First-principles data

ordered Sn0.5Si0.5O2 [I41md] / TPSS / calculated electronic band gap 2.67 eV